compound & space group & system & functional & remark & result \\
\hline
bare hexagonal La2O3(0001) after exchange of 7.5 O/nm², each for 2 Cl & - & reaction O(surface) + Cl2(g) → 2 Cl(surface) + 1/2 O2(g), 1.20 nm² cell & rev-vdW-DF2//r2SCAN+rVV10 & not checked against measurements; a rebuilt layer, which a real surface needn't reach & integral reaction energy at this coverage, averaged from zero coverage -1.85 eV \\
gaseous YH(NMe2)2 & - & name: bis(dimethylamido)hydridoyttrium & ωB97X-D3(BJ) & - & ZPVE 4.548 eV \\
ruthenium monoaluminide & Pm-3m, no. 221 & Sb diffusing by the vacancy mechanism, starting from Sb on Ru's site and a vacancy of Ru, whose lowest pair has Sb moved to Al's site & RPBE on r2SCAN geometries & the same calculation in r2SCAN missed its lab check; may not be converged with the cell's size; an upper bound & diffusion activation energy at constant vacancy concentration 2.06 eV \\
MeCp adsorbed on Rh(100) & - & - & r2SCAN+rVV10//rev-vdW-DF2 & the same calculation in rev-vdW-DF2 missed its lab check & formation energy relative to CH4(g) and H2(g) 4.04 eV \\
the reaction (CH3)2NNH2* → N(CH3)2* + NH2* on Mo(110) precovered with 1.7 C6H6 per nm² & - & 1.75 nm² cell & r2SCAN+rVV10//rev-vdW-DF2 & the same calculation in rev-vdW-DF2 missed its lab check on clean surfaces' barriers & activation energy (E_a) relative to the adsorbed reactant state 0.32 eV \\
monoclinic hafnium dioxide & - & pair made of Ti incorporated on the Hf sublattice and Mg incorporated on the Hf sublattice, net spin 1 μB at charge -1 and 0 μB at charge -2 & DD-r2SCAN & one charge is never the lowest (negative U); such values missed their lab check & effective vibrational energy ħΩ of the charge -1 state along the -1/-2 configuration coordinate 29 meV; reorganisation energy λ for q = -2, starting at the q = -1 equilibrium geometry 1.50 eV; mean number of phonons emitted (Huang–Rhys factor) on relaxing in charge state -2 from the charge -1 geometry 41; effective vibrational energy ħΩ of the charge -2 state along the -1/-2 configuration coordinate 32 meV; emission FWHM at 0 K for electron capture in charge state -1 0.57 eV \\
interfacial N dangling bond backed by three Ga, with F added, in SiO2 on the polar faces of Al0.25Ga0.75N & - & 1.1 Å into the Al0.25Ga0.75N from interface 2, the N face, (000-1), of Al0.25Ga0.75N against SiO2 & r²SCAN & one site in one model; a lower structure may be missing; the passivant doesn't stay bonded at the defect; the defect moves or rebonds away from this site; a nearby site is lower; a lower state of another sort isn't counted; the same calculation in HSE06 missed its lab check & (0/-1) charge transition level above the VBM of Al0.25Ga0.75N 0.70 eV \\
amorphous mixed oxide of indium, gallium and zinc in the atomic proportions 4:1:1 & - & Zn atom (neighbours O at 1.98, 1.98, 2.03 and 2.05 Å; nearest metal Zn at 3.04 Å; 2.46 Å from the defect) at an O vacancy (charge +2; the missing O was bonded to 3 In and 2 Zn; nearest metals In at 2.3 Å, Zn at 2.5 Å, In at 2.5 Å, Zn at 2.5 Å and In at 2.6 Å) & LAK ΔSCF on r2SCAN geometries & not checked against measurements; a learned potential made the glass; includes a lasting rearrangement of the glass; without the cell's charged background, about 0.2 eV higher per unit of positive charge & ΔBE(Zn 2p) relative to the Zn mean in the defect-free film 0.19 eV \\
aluminium arsenide & - & Br interstitial, in the lowest form on its migration path & r²SCAN & not checked against measurements & Ω_rel for q = +1 with E_F at the valence-band maximum 27.0 Å^3; V_rel (q = +1, E_F = CBM) 23.8 Å^3 \\
a shorted capacitor of tetragonal (P4mm) PbZr0.5Ti0.5O3 (001) between Rh-ended RhAl(001) electrodes & - & 17 cation planes thick, ending in (Zr,Ti)O2, ordered alloy, CsCl-type RhAl strained to fit the film, abrupt single-domain model & HSE06 band edges on the r2SCAN+rVV10 line-up & this method missed its lab check; the electrode is strained by up to 5.2%; carriers spilled into the film in r2SCAN+rVV10, so barriers and fields reflect a pinned band edge, not the interface & electron Schottky barrier height with polarization pointing away from the interface 1.63 eV; electron Schottky barrier height with polarization pointing toward the interface 0.16 eV; E_F − E_V at the interface that the polarisation points away from 1.93 eV; E_F − E_V at the interface that the polarisation points towards 3.40 eV \\
wurtzite AlN & P63mc & P on N's site, net spin 0 μB at charge +2 and 1 μB at charge +1, in a metastable form at charge +2 & HISS + one-dimensional multiphonon theory with HSE06 coupling & a lower electronic state was found; one vibration describes it poorly; other routes probably dominate; such values missed their lab check badly, and real capture can be far faster & electron capture cross-section σ_n at room temperature via direct multiphonon emission, defect charge q = +2 before capture 1.5e-24 cm² \\
moly disilicide & I4/mmm, no. 139 & free-standing (110) slab, 2.94 nm thick,, 13 atomic layers, with 5.6 O atoms/nm² adsorbed in an ordered layer on the top face & r²SCAN & - & perpendicular offset Δz of O above the highest-lying atom of the film 1.17 angstrom; shortest O–Si adsorbate–substrate distance 1.81 angstrom; shortest O–Mo adsorbate–substrate distance 2.21 angstrom \\
otherwise Cl-covered Ge(001) with a (2×1) reconstruction & - & reaction SiHCl3(g) → SiCl3* + H* (dissociative adsorption) at the two atoms of one dimer (bare Ge and bare Ge), 2.56 nm² cell & rev-vdW-DF2//r2SCAN+rVV10 & not checked against measurements & energy of adsorption before reaction, with negative values for bound states -0.63 eV; reaction energy ΔE, separated reactants → product -1.16 eV \\
monoclinic gallia & - & K incorporated on the Ga sublattice, charge -1, spin 1/2, on the Ga site with 6 O at a mean 2.00 Å, about C1 symmetry, nucleus: Ga with 6 O at 1.95 to 2.08 Å, 2.08 Å from the atom with the most spin & r2SCAN on HSE06 geometries & this charge is never the stable one & ⁶⁹Ga quadrupole coupling constant -17.8 MHz; spin-up minus spin-down electron count in the atom's Voronoi cell -0.005 electrons \\
gaseous Zr(NMe2)2(OH)2 & - & name: bis(dimethylamido)dihydroxozirconium & binary-encounter-Bethe (BEB) theory on G0W0 levels//ωB97X-D3(BJ) & not checked against measurements & k_ion (Maxwellian electrons, k_BT = 2 eV) 9.8e-16 m³/s; k_ion (Maxwellian electrons, k_BT = 3 eV) 6.6e-15 m³/s; k_ion (Maxwellian electrons, k_BT = 5 eV) 3.9e-14 m³/s; k_ion (Maxwellian electrons, k_BT = 10 eV) 1.9e-13 m³/s \\
TiO2 (anatase, (101) surface, no adsorbates) & - & ordered monolayer of the carboxylic acid C12H25NO2 (R-COOH → RCOO* + H*, R = 11-aminoundecyl, H* on a surface anion), 5.17 molecules per nm², 2 per cell & r2SCAN+rVV10 on rev-vdW-DF2 geometries & this kind of calculation missed its lab check; such changes were mostly too negative & coating-induced work function change Δφ from the vacuum level shift under flat-band conditions -0.39 eV \\